Computed values

compound	space group	case	functional	remark	result
trigonal In3GaSe4	P3m1	-1.6% uniaxial strain along [11-20]	PBE0@PBE	-	theoretical lowest direct band-gap energy E_dir 1.806 eV
orthorhombic Mo3Rh4Co	Cmm2	-	r²SCAN	-	mean density of states in a window of roughly ±0.2 eV centred on E_F 1.031 states/eV per atom
orthorhombic Tl2LiAgBr2Cl2	Pmm2	-	r²SCAN	-	theoretical bandgap 2.00 eV
RbCaH3	Pm-3m	+1.6% biaxial strain in the (001) plane	PET-OMat-S (machine-learned potential)	-	strain energy E_s 1.649 meV per atom; average in-plane stress (tensile positive) 0.849 GPa
monoclinic ZrTi3Co2Si2	Pm	-	PBEsol	-	heat of formation -0.63 eV/atom
rhombohedral MgMnRu2	R-3m	-	r²SCAN	-	mean density of states in a window of roughly ±0.4 eV centred on E_F 0.987 states/eV per atom; G_Hill 70.58 GPa; Hill Young's modulus E_H 185.5 GPa; second-order elastic constant C11 287.1 GPa; second-order elastic constant C12 119.2 GPa; second-order elastic constant C13 90.49 GPa
monoclinic Li3Au8	C2/m	on the lattice of Pd3Au8	r²SCAN	-	mean nearest-neighbour (NN) spacing 2.838 angstrom; ⟨d⟩ from the Li site to its 12 NNs 2.875 angstrom
trigonal BeMg7S6Se2	P3m1	-	HLE16	-	directionally averaged hole effective mass (harmonic mean) 0.945 mₑ
rhombohedral Mg2LuBiO6	R3	-	MACE-MPA-0 (machine-learned potential)	-	G_Hill 69.70 GPa; Hill Young's modulus E_H 178.0 GPa; second-order elastic constant C11 238.1 GPa; second-order elastic constant C12 101.2 GPa; second-order elastic constant C13 80.78 GPa; second-order elastic constant C33 203.7 GPa
rhombohedral CaPd4O8	R-3m	-	BEEF-vdW	-	volume 14.7 Å3/atom
monoclinic CdAlGaS2Te2	C2	-	r²SCAN	-	heat of formation -0.74 eV/atom
trigonal TiW2CrN4	P3m1	P3m1 order with 9% unlike pairs	r²SCAN	-	mean density of states in a window of roughly ±0.4 eV centred on E_F 0.529 states/eV per atom
triclinic C4H5IN2O	P-1	-4.5% biaxial strain in the (010) plane, other dimensions held	HSE06+D3	-	theoretical bandgap 4.63 eV
CrMn2Ni	Fm-3m	-	r²SCAN	doubtful	net spin moment 2.37 Bohr magnetons per atom
monoclinic Sc6Te2S	C2/m	-	r²SCAN	-	mean density of states in a window of roughly ±0.2 eV centred on E_F 0.705 states/eV per atom
MnP-type MoAs	Pnma	-	PBEsol	-	volume 15.9 Å3/atom